Relaxed structures from a DFT study of an O vacancy near the interface of nitrided SiO2 on the polar faces of 4H-SiC

They can include metastable forms and reference structures, such as a clean host or a free molecule. Learned potentials proposed many of the starting structures, and made any amorphous part.

A reaction's end (C83FH4N13O61Si122), relaxed in HSE06:
284
Lattice="11.0972 0 0 -0.4268 11.089 0 -0.4669 -0.38 26.8402" pbc="T T T"
C 7.989 0.697 0.559
C 2.03 2.059 0.729
C 3.285 7.288 0.702
C 0.202 7.941 0.688
C 10.128 2.936 0.818
C 6.332 6.516 0.766
N 5.006 1.375 0.947
C 1.213 5.057 0.883
N 8.372 8.784 0.909
N 5.404 9.564 0.892
N 10.544 10.968 0.919
N 7.094 3.607 0.993
N 4.193 4.282 0.996
N 9.245 5.821 1.029
N 2.449 10.248 0.963
Si 9.729 1.131 1.327
Si 5.023 7.853 1.304
Si 1.99 8.547 1.345
Si 10.045 9.284 1.311
Si 7.102 10.005 1.276
Si 1.577 0.322 1.378
Si 6.682 1.9 1.368
Si 3.76 2.587 1.383
Si 0.764 3.33 1.442
Si 2.944 5.515 1.444
Si 8.044 7.074 1.42
Si 4.138 10.756 1.385
Si 8.774 4.134 1.452
Si 5.841 4.776 1.456
Si -0.163 6.247 1.482
C 9.683 1.132 3.228
C 4.991 7.773 3.215
C 1.991 8.496 3.24
C 10.125 9.237 3.222
C 7.128 10.029 3.2
C 1.578 0.378 3.264
C 6.71 1.855 3.257
C 3.712 2.591 3.275
C 0.746 3.333 3.307
C 8.83 4.087 3.315
C 5.855 4.828 3.318
C 2.881 5.564 3.309
C -0.121 6.288 3.332
C 7.976 7.056 3.292
C 4.141 10.733 3.268
Si 6.276 0.14 3.892
Si 3.286 0.87 3.905
Si 0.299 1.604 3.896
Si 8.406 2.352 3.901
Si 5.426 3.089 3.911
Si 2.453 3.829 3.925
Si 10.547 4.561 3.933
Si 7.556 5.329 3.934
Si 4.582 6.063 3.918
Si 1.59 6.787 3.919
Si 9.688 7.538 3.916
Si 6.697 8.298 3.872
Si 3.708 9.005 3.876
Si 0.721 9.738 3.883
Si 8.837 10.485 3.856
C 6.275 0.139 5.79
C 3.29 0.875 5.796
C 0.3 1.608 5.785
C 8.411 2.351 5.791
C 5.433 3.095 5.797
C 2.448 3.836 5.805
C 10.549 4.57 5.809
C 7.557 5.326 5.811
C 4.58 6.065 5.802
C 1.587 6.792 5.806
C 9.687 7.538 5.799
C 6.694 8.284 5.778
C 3.71 9.005 5.781
C 0.726 9.737 5.779
C 8.835 10.48 5.76
Si 1.581 0.371 6.402
Si 9.689 1.11 6.396
Si 6.707 1.861 6.421
Si 3.728 2.603 6.417
Si 0.736 3.337 6.412
Si 8.832 4.085 6.41
Si 5.851 4.826 6.426
Si 2.876 5.565 6.42
Si -0.129 6.306 6.413
Si 7.978 7.052 6.422
Si 4.994 7.786 6.423
Si 2.007 8.515 6.426
Si 10.117 9.26 6.414
Si 7.128 10 6.41
Si 4.141 10.73 6.417
C 1.585 0.369 8.28
C 9.69 1.106 8.273
C 6.706 1.866 8.309
C 3.735 2.609 8.294
C 0.738 3.341 8.291
C 8.827 4.092 8.28
C 5.848 4.826 8.313
C 2.88 5.566 8.298
C -0.133 6.313 8.287
C 7.98 7.05 8.313
C 4.993 7.781 8.314
C 2.006 8.516 8.322
C 10.118 9.265 8.306
C 7.127 9.998 8.304
C 4.14 10.731 8.313
Si -0.116 -0.101 8.933
Si 7.987 0.633 8.933
Si 4.997 1.37 8.941
Si 2.037 2.083 8.886
Si 10.094 2.841 8.861
Si 7.13 3.597 8.935
Si 1.164 5.101 8.888
Si 9.267 5.81 8.93
Si 6.273 6.551 8.947
Si 0.291 8.026 8.949
Si 8.412 8.776 8.941
Si 5.42 9.499 8.947
Si 4.147 4.333 8.954
Si 3.288 7.284 8.957
Si 2.43 10.24 8.954
C 2.049 2.076 10.745
C 10.089 2.84 10.706
C 1.166 5.116 10.748
C -0.107 -0.089 10.835
C 7.989 0.639 10.828
C 4.991 1.372 10.834
C 7.137 3.602 10.827
C 9.269 5.807 10.828
C 6.277 6.551 10.843
C 8.415 8.784 10.834
C 5.413 9.49 10.846
C 4.154 4.338 10.865
C 3.28 7.278 10.861
C 0.278 8.025 10.853
C 2.422 10.237 10.864
Si 0.734 3.342 11.137
Si 9.711 1.151 11.429
Si 6.699 1.879 11.436
Si 8.866 4.066 11.422
Si 7.992 7.052 11.441
Si 1.591 0.406 11.5
Si 3.706 2.609 11.464
Si 5.877 4.831 11.492
Si 2.846 5.55 11.49
Si -0.125 6.285 11.48
Si 4.986 7.757 11.493
Si 1.982 8.503 11.48
Si 10.119 9.289 11.471
Si 7.119 10.005 11.452
Si 4.139 10.732 11.462
C 0.741 3.337 12.862
C 9.729 1.18 13.325
C 6.682 1.891 13.303
C 8.91 4.045 13.325
C 8.003 7.068 13.31
C 7.11 10.016 13.337
C 3.69 2.627 13.373
C 5.931 4.845 13.419
C 2.824 5.516 13.424
C -0.138 6.263 13.427
C 4.969 7.728 13.411
C 1.961 8.494 13.36
C 10.116 9.328 13.377
C 4.134 10.717 13.353
C 1.593 0.435 13.488
Si 6.255 0.168 13.94
Si 0.355 1.857 13.888
Si 8.407 2.362 13.91
Si 2.21 3.755 13.882
Si -0.38 4.394 13.868
Si 7.72 5.337 13.948
Si 3.678 8.983 13.923
Si 8.804 10.565 13.935
Si 3.337 0.901 14.004
Si 5.427 3.138 13.99
Si 9.678 7.604 13.957
Si 6.699 8.27 13.969
Si 4.555 5.97 14.056
Si 1.552 6.742 14.071
Si 0.722 9.761 14.059
C 0.721 3.34 15.179
H 6.711 8.266 15.45
O 8.385 2.199 15.548
O 8.209 5.414 15.53
O 3.472 8.909 15.54
O 3.644 0.98 15.628
O 8.555 10.753 15.569
N 6.303 0.42 15.682
N 5.377 3.111 15.75
O 4.533 5.677 15.695
N 9.533 7.82 15.667
N 1.56 6.804 15.841
N 0.751 9.469 15.805
Si 7.924 0.768 16.18
Si 5.063 1.474 16.285
H 0.692 3.321 16.267
Si 2.107 8.424 16.276
Si 9.203 6.31 16.466
Si 5.025 4.505 16.727
Si -0.608 8.839 16.683
Si 0.442 6.269 17.12
O 6.17 5.198 17.649
O 0.029 7.756 17.723
O 7.921 0.867 17.76
O 8.334 6.706 17.755
O 2.591 8.423 17.793
O 9.798 9.777 17.811
O 4.923 1.522 17.903
O 3.962 3.944 17.859
F 10.365 3.013 18.125
H -0.344 2.196 18.371
O 1.022 5.651 18.549
Si 6.949 6.337 18.485
O 6.06 7.687 18.657
Si 4.031 2.591 18.759
O 0.312 0.7 18.868
O 2.553 1.972 18.972
Si 10.028 10.498 19.227
Si 7.631 0.394 19.265
Si 2.487 8.822 19.33
O 6.06 10.332 19.315
O 2.082 10.394 19.379
Si 1.781 0.726 19.598
Si 5.576 8.821 19.709
O 9.026 -0.201 19.788
O 7.439 5.778 19.913
O 3.981 8.741 19.928
Si 0.651 6.367 19.995
O 7.407 1.733 20.135
O 10.115 6.238 20.144
O 1.449 7.806 20.061
O 4.639 2.791 20.23
O -0.354 9.836 20.554
Si 8.793 5.506 20.756
O 8.928 3.883 20.887
O 6.23 8.443 21.13
O 1.465 0.856 21.189
Si 7.918 2.7 21.342
O 1.171 5.657 21.369
Si 5.133 2.608 21.753
Si 0.225 10.682 21.84
O 6.551 3.373 21.911
O 5.436 1.069 22.172
O 8.539 6.116 22.219
O 7.63 10.387 22.161
O 8.637 1.814 22.494
Si 6.613 9.188 22.493
O 10.534 0.063 22.765
O 3.99 3.113 22.757
O 1.26 9.908 22.813
Si 8.974 0.315 23.002
Si 1.277 5.769 22.975
O 5.326 9.806 23.238
O 7.318 8.137 23.449
Si 5.289 0.224 23.543
O 1.833 4.36 23.504
Si 7.717 6.589 23.5
O 2.318 6.909 23.452
O 6.391 5.684 23.694
O -0.105 6.096 23.739
O 3.732 0.199 23.889
Si 3.176 3.659 24.028
Si 2.036 10.351 24.173
O 8.627 0.004 24.568
O 4.568 7.307 24.67
O 6.15 0.845 24.787
O 4.179 4.679 24.779
Si 5.277 5.858 24.837
O 8.637 6.526 24.807
Si 2.974 7.509 24.791
O 2.548 9.041 24.937
O 1.513 0.136 25.134
O 2.634 2.541 25.063
Si 10.123 6.04 25.102
O -0.053 2.159 25.231
O 8.277 2.352 25.365
Si 7.61 0.851 25.521
O 9.975 4.464 25.486
Si 1.425 1.655 25.692
Si 9.734 2.906 25.841
O 2.541 6.705 26.139
O -0.299 7.132 26.135
O 6.089 5.876 26.225
H 0.786 4.683 26.635

A reaction's end (C83FH4N13O61Si122), relaxed in HSE06:
284
Lattice="11.0972 0 0 -0.4268 11.089 0 -0.4669 -0.38 26.8402" pbc="T T T"
C 7.998 0.715 0.564
C 2.043 2.07 0.74
C 3.299 7.299 0.713
C 0.21 7.951 0.699
C 10.145 2.948 0.826
C 6.351 6.519 0.759
C 1.226 5.065 0.889
N 8.384 8.791 0.912
N 5.416 9.57 0.893
N 10.554 10.974 0.922
N 5.016 1.38 0.955
N 7.106 3.61 0.999
N 4.205 4.287 0.999
N 9.257 5.826 1.033
N 2.46 10.252 0.967
Si 9.741 1.14 1.329
Si 5.04 7.857 1.304
Si 10.055 9.292 1.321
Si 7.114 10.013 1.275
Si 1.588 0.328 1.379
Si 6.691 1.906 1.378
Si 3.772 2.593 1.39
Si 2.958 5.521 1.447
Si 8.056 7.079 1.423
Si 2 8.553 1.354
Si 4.149 10.76 1.389
Si 0.779 3.338 1.452
Si 8.786 4.139 1.458
Si 5.854 4.781 1.454
Si -0.152 6.253 1.487
C 9.694 1.134 3.231
C 5.004 7.772 3.215
C 2 8.496 3.247
C 10.134 9.239 3.229
C 7.139 10.03 3.202
C 1.587 0.378 3.267
C 6.721 1.855 3.264
C 3.723 2.591 3.281
C 0.757 3.334 3.315
C 8.841 4.087 3.321
C 5.866 4.829 3.319
C 2.892 5.564 3.312
C -0.111 6.287 3.336
C 7.987 7.057 3.296
C 4.151 10.732 3.271
Si 6.286 0.138 3.894
Si 3.296 0.867 3.907
Si 0.309 1.603 3.9
Si 8.418 2.351 3.906
Si 5.437 3.089 3.913
Si 2.464 3.829 3.929
Si 10.557 4.56 3.939
Si 7.566 5.328 3.937
Si 4.593 6.062 3.919
Si 1.599 6.785 3.922
Si 9.698 7.537 3.92
Si 6.708 8.297 3.874
Si 3.718 9.003 3.878
Si 0.731 9.737 3.888
Si 8.847 10.486 3.861
C 6.285 0.131 5.791
C 3.298 0.865 5.797
C 0.309 1.6 5.789
C 8.422 2.344 5.796
C 5.441 3.087 5.798
C 2.456 3.828 5.809
C 10.558 4.563 5.815
C 7.566 5.319 5.814
C 4.589 6.057 5.803
C 1.595 6.784 5.809
C 9.696 7.531 5.804
C 6.704 8.276 5.78
C 3.719 8.996 5.782
C 0.735 9.729 5.783
C 8.845 10.473 5.765
Si 1.589 0.362 6.405
Si 9.699 1.102 6.402
Si 6.716 1.852 6.421
Si 3.735 2.592 6.415
Si 0.744 3.327 6.417
Si 8.842 4.078 6.414
Si 5.861 4.817 6.426
Si 2.884 5.557 6.42
Si -0.12 6.298 6.418
Si 7.988 7.043 6.426
Si 5.003 7.777 6.422
Si 2.015 8.505 6.429
Si 10.126 9.251 6.419
Si 7.138 9.991 6.412
Si 4.149 10.721 6.417
C 1.589 0.351 8.284
C 9.698 1.091 8.28
C 6.715 1.852 8.307
C 3.739 2.59 8.289
C 0.742 3.325 8.297
C 8.836 4.079 8.285
C 5.855 4.81 8.312
C 2.885 5.552 8.295
C -0.125 6.299 8.294
C 7.991 7.033 8.318
C 5 7.766 8.311
C 2.013 8.499 8.325
C 10.128 9.247 8.312
C 7.136 9.983 8.304
C 4.147 10.715 8.311
Si -0.11 -0.121 8.942
Si 7.993 0.617 8.934
Si 5.005 1.355 8.934
Si 2.041 2.064 8.887
Si 10.097 2.825 8.871
Si 7.14 3.581 8.934
Si 4.149 4.313 8.941
Si 1.171 5.084 8.891
Si 9.279 5.793 8.939
Si 6.28 6.535 8.943
Si 8.421 8.761 8.942
Si 5.429 9.483 8.944
Si 3.296 7.266 8.956
Si 0.3 8.009 8.96
Si 2.437 10.223 8.953
C 2.048 2.045 10.747
C 10.086 2.818 10.72
C -0.107 -0.122 10.849
C 7.992 0.619 10.827
C 5 1.354 10.824
C 7.146 3.584 10.826
C 4.148 4.308 10.839
C 1.173 5.09 10.75
C 9.287 5.786 10.843
C 6.282 6.529 10.836
C 8.422 8.765 10.834
C 5.421 9.468 10.841
C 3.288 7.251 10.86
C 0.29 8 10.872
C 2.431 10.212 10.859
Si 0.736 3.316 11.138
Si 9.71 1.122 11.439
Si 6.706 1.86 11.434
Si 8.869 4.05 11.445
Si 8.001 7.033 11.429
Si 7.126 9.986 11.449
Si 4.148 10.714 11.446
Si 1.594 0.368 11.502
Si 3.709 2.582 11.45
Si 5.861 4.801 11.458
Si 2.854 5.518 11.482
Si -0.102 6.258 11.502
Si 4.993 7.735 11.489
Si 2 8.48 11.487
Si 10.121 9.254 11.495
C 0.732 3.301 12.861
C 9.725 1.142 13.337
C 6.688 1.871 13.302
C 8.007 7.038 13.287
C 7.113 9.997 13.331
C 4.145 10.706 13.325
C 3.687 2.587 13.355
C 8.897 4.041 13.377
C 5.887 4.803 13.354
C 2.838 5.468 13.411
C 4.974 7.704 13.412
C 1.994 8.469 13.37
C 10.108 9.263 13.418
C 1.59 0.375 13.487
C -0.091 6.226 13.473
Si 6.255 0.15 13.931
Si 0.359 1.798 13.873
Si 8.407 2.337 13.928
Si 2.213 3.702 13.871
Si -0.368 4.352 13.895
Si 7.618 5.319 13.889
Si 6.707 8.252 13.949
Si 3.707 8.989 13.92
Si 3.331 0.865 13.983
Si 5.418 3.107 13.98
Si 4.558 5.936 14.041
Si 9.684 7.514 13.982
Si 8.803 10.525 13.96
Si 1.631 6.723 14.093
Si 0.721 9.693 14.079
C 0.734 3.217 15.168
H 6.729 8.268 15.424
O 7.7 5.512 15.507
O 3.544 9.053 15.549
O 3.62 0.957 15.603
O 8.382 2.162 15.564
O 8.53 10.709 15.592
N 6.279 0.398 15.671
N 5.369 3.085 15.746
O 4.575 5.649 15.677
N 9.511 7.627 15.711
N 1.882 6.824 15.849
N 0.75 9.322 15.815
Si 7.897 0.731 16.183
Si 5.03 1.447 16.276
H 0.732 3.147 16.25
Si 2.229 8.469 16.284
Si 8.555 6.448 16.501
Si 4.993 4.472 16.732
H 0.358 4.945 16.656
Si -0.531 8.569 16.725
Si 1.012 6.109 17.198
F 9.34 5.363 17.352
O 7.625 7.237 17.53
O 0.079 7.38 17.644
O 7.857 0.839 17.76
O 3.861 3.901 17.791
O 6.03 5.163 17.788
O 2.605 8.461 17.841
O 4.819 1.49 17.885
O 9.965 9.501 17.897
Si 6.641 6.456 18.548
Si 3.891 2.557 18.709
O 1.467 5.701 18.738
O 0.069 0.694 18.878
O 2.373 2.021 18.861
O 5.55 7.577 18.933
Si 7.557 0.287 19.237
Si 9.961 10.391 19.236
O 1.866 10.48 19.223
O 5.893 10.322 19.282
Si 2.35 8.95 19.35
Si 1.563 0.804 19.509
O 8.439 10.561 19.65
O 7.538 5.965 19.786
Si 5.332 8.896 19.846
Si 0.747 6.409 20.036
O 7.445 1.625 20.131
O 10.219 6.154 20.084
O 1.31 7.945 20.075
O 3.754 8.995 20.133
O 4.487 2.697 20.2
O -0.449 9.873 20.641
O 8.851 3.891 20.731
Si 8.828 5.526 20.655
O 1.387 0.925 21.127
O 6.08 8.571 21.224
Si 7.874 2.707 21.262
O 1.25 5.748 21.427
Si 5.071 2.592 21.701
O 6.479 3.393 21.745
Si 0.182 10.771 21.852
O 8.564 6.091 22.145
O 7.642 10.468 22.145
O 5.444 1.086 22.19
O 8.589 1.912 22.487
Si 6.638 9.275 22.543
O 3.978 3.128 22.747
O 10.523 0.198 22.8
O 1.245 10.01 22.811
Si 8.953 0.416 23.001
Si 1.325 5.823 23.023
Si 7.762 6.609 23.428
O 7.423 8.172 23.369
O 5.429 9.89 23.412
O 2.378 6.95 23.481
Si 5.307 0.298 23.599
O 1.852 4.403 23.551
O 6.407 5.748 23.654
O -0.068 6.151 23.759
O 3.742 0.244 23.899
Si 3.201 3.688 24.037
Si 2.042 10.4 24.172
O 8.581 0.073 24.555
O 4.611 7.351 24.721
O 6.126 0.989 24.834
O 4.225 4.709 24.76
Si 5.319 5.893 24.829
O 8.656 6.525 24.753
Si 3.016 7.561 24.818
O 2.568 9.088 24.927
O 2.663 2.572 25.082
Si 10.138 6.071 25.103
O 1.528 0.169 25.155
O -0.028 2.198 25.241
O 8.296 2.409 25.381
Si 7.599 0.923 25.538
O 10.005 4.498 25.499
Si 1.447 1.689 25.704
Si 9.759 2.941 25.854
O 2.551 6.746 26.148
O -0.308 7.164 26.145
O 6.13 5.875 26.22
H 0.798 4.688 26.64
